DFT results

Calculations on a surface N atom (bonded to 3 Ga, and to F of the adsorbate; 0.1 Å below the adsorbate-free surface's top heavy atom) beside reacted SF6 (split into F3S (on N), F (on N) and 2 × F (on Ga)) on bare GaN(10-10) surface (surface coverage 1.01 nm⁻²) with r²SCAN ΔSCF on r²SCAN+rVV10 geometries (remark: its lab check passed, but had no case like this; other products may be lower; less sure, as electrons probably drifted into a level that the hole pulls down) yield a N 1s BE (vs. E_vac of the adsorbate-free surface, one-point calibration to experiment) of 404.40 eV, an E_B(N 1s) − E_B(substrate N 1s) of 2.61 eV and a N 1s XPS shift due to final-state effects, measured from the substrate's own peak of 0.64 eV.